Computed values

compound	theory	interfacial distance [angstrom]
Ca(111)–CoSi(110) (FeSi structure) interface	r2SCAN+rVV10	1.76